We ran r2SCAN molecular dynamics on one impact of a neutral 25 eV Ar atom on OH-covered a-HfO2 (6.7 per nm²) (incident along the normal, on a line that passes 1.81 Å from H 0.8 Å below the top and 1.95 Å from O 1.2 Å below the top, slab at 0 K, depths below the host's highest atom, negative above it) (remark: one trajectory, not a mean; a learned potential made the glass) and found that its projectile depth after 176.4 fs is -3.30 Å.
When CCHCHO* dissociation to CHCHC* + O* at the (111) surface of platinum is calculated with rev-vdW-DF2, the r(C···O) of the scissile bond in the transition structure is 2.51 Å, the imaginary frequency of the transition state (magnitude, rigid slab) is 180 cm^-1, the transition-state net Bader charge of the adsorbate is -0.78 e and the zero-point energy correction to the forward activation energy is -0.08 eV.
When Ti-doped Ge (Fd-3m, 3.4×10²⁰ cm⁻³, 0.781 at.% substitutional Ti) (periodic array of neutral dopants, at the undoped r2SCAN lattice, no spin-orbit coupling, conduction band edge taken at L) is calculated with TASK on r2SCAN geometries (remark: the same calculation in HSE06 missed its lab check; other states lie between the host-like edges; the band edge that is followed isn't the host's outermost in this method), the calculated Eg(doped) − Eg(undoped), taken between host-like band edges is 0.107 eV.
When interstitial chlorine in amorphous Ga2O3 (at a site where it rests at charge -1 as a chloride ion, with Cl bonded to Ga at 2.33 Å, Fermi level at the conduction band minimum, against ½Cl2) is calculated with DD-PBE0 (remark: a learned potential made the glass; not checked against measurements; one site in one model; includes a lasting rearrangement of the glass), the charged-state formation energy (q = -1) is -2.43 eV.
When OH on Sb's site in free-standing monolayer antimonene (buckled honeycomb) is calculated with rev-vdW-DF2 (remark: depends on the cell's size; not checked against measurements), the formation energy when neutral (from O2 gas, H2 gas and solid Sb) is -1.23 eV and the neutral defect formation enthalpy with μ_Sb from the monolayer and μ of other species from their elements is -1.03 eV.
We ran HSE06 + transition-state theory with r2SCAN prefactors on an interstitial N2 molecule in a-InGaZnO of composition In:Ga:Zn = 1:4:1 (mean over sites beside voids) (remark: a learned potential made the glass; not checked against measurements; a lower hop is often missed; one hop doesn't show how mobile it is) and found that its log₁₀(k/s⁻¹) of the lowest-barrier N2 migration hop at 100 °C, q = 0 is -13.3, its log₁₀(k/s⁻¹) of the lowest-barrier N2 migration hop at 250 °C, q = 0 is -5.9 and its log₁₀(k/s⁻¹) of the lowest-barrier N2 migration hop at 400 °C, q = 0 is -1.8.
When the second transition state in the aqueous cleavage of the Si-N bond of Si(SiH3)3-NHSiH3 (a cluster model of silicon-rich nitride) by acid hydrolysis with H3O⁺ (3 further explicit waters, etchant at 1 mol/L, associative path; at this point: Si-N breaks and H transfer) is calculated with B3LYP-D4/C-PCM, the Si-N bond distance (bond to the leaving group) is 2.804 Å and the imaginary frequency (absolute value) is 554 cm^-1.
When Ni on Ti's site in anatase TiO2 [I41/amd] (charge +1, spin 1/2, about Cs symmetry, nucleus: Ti with 6 O at 1.81 to 2.17 Å, 2.17 Å from the atom with the most spin) is calculated with r2SCAN on HSE06 geometries (remark: a lower, rearranged state exists), the local spin population from Voronoi analysis is -0.016 electrons.
We ran RPBE//rev-vdW-DF2 on CH3CCH(a) → CH2CCH(a) + H(a) on RuAl(110)-Al/Ru and found that its reaction barrier measured from the adsorbed reactant is 0.94 eV and its transition-state energy referenced to the vapour-phase reactant is -1.16 eV.
When cadmium on the aluminum sublattice at the P-core 30° Shockley partial dislocation in aluminum monophosphide (AlP) [F-43m] (Burgers vector 1/6⟨112⟩, line along ⟨110⟩, glide plane (111), core structure: glide set, with its core atoms paired along the line, one defect per 15.5 Å of line) is calculated with r²SCAN, the shortest interatomic distance to Cd at the core in charge state -1 is 2.54 Å, the Löwdin charge on Cd at the dislocation core in charge state -1 is 1.30 e, the distance r from the core center, most stable site, charge state -1 is 1.8 Å and the excess Voronoi cell volume in the defect-free core at its preferred segregation site (charge state -1) is 8.7 %.
We ran r2SCAN+rVV10 + transition-state theory with a kT/h prefactor on a regular Si-O bond near the interface of HfO2/nitrided SiO2 on Si(001) (1.4 Å into the amorphous SiO2 from interface 2, the first interface of SiO2 with HfO2, total charge 0, reaction: Si-O + H2O → Si-OH + H-O) (remark: one path at one site in one model; not checked against measurements) and found that its log10(k_rev/s⁻¹) with zero-point energy correction at 125 °C is 7.5 and its log10(k_rev/s⁻¹) with zero-point energy correction at 400 °C is 9.9.
We ran r2SCAN on HSE06 geometries on Pd on Mg's site in MgO [Fm-3m] (charge -1, spin 1/2, about D4h symmetry, nucleus: O with 5 Mg at 1.99 to 2.12 Å and 1 Pd at 2.24 Å, 2.24 Å from the atom with the most spin, mean of 4 alike) and found that its electric quadrupole interaction constant eQV_zz/h of O-17 is -1.31 MHz and its local spin population from Voronoi analysis is 0.064 electrons.
When the first transition state in the aqueous cleavage of the Si-C bond of Si(OH)3-CH3 (a cluster model of a low-k organosilicate) by F⁻ (2 further explicit waters, etchant at 1 mol/L, associative path; at this point: Si-F forms) is calculated with B3LYP-D4/C-PCM, the Si-C bond distance (bond to the leaving group) is 1.861 Å, the imaginary frequency (absolute value) is 153 cm^-1, the silicon–fluorine separation along the forming bond is 2.193 Å and the angle between the incoming and leaving groups at the reaction center is 84 deg.
When interstitial Pt in trimolybdenum silicide (Mo3Si) [Pm-3n] is calculated with RPBE on r2SCAN geometries (remark: not checked against measurements; a lower, disordered structure isn't counted), the solution energy of Pt relative to bulk Pt is 5.31 eV.
We ran PBEsol on r2SCAN+rVV10 geometries on perovskite SrHfO3 with 1 In and 1 Ta both substituting for Hf per 8 formula units (lowest arrangement found, stress-free, space group P-1, pseudocubic axes a ≤ b ≤ c) (remark: not checked against measurements) and found that its mean Z*aa(O) is -2.70 e, its mean Born charge of oxygen in the b direction is -2.72 e and its average dynamical effective charge of oxygen in the c direction is -2.70 e.
When single Ti atom on suspended pristine single-layer 1H-WSe2, 4% biaxial tension applied (where it lands) is calculated with r2SCAN+rVV10, the net atomic charge of Ti from Bader analysis is 1.12 e, the minimum Ti–Se distance is 2.55 Å and the minimum Ti–W distance is 3.01 Å.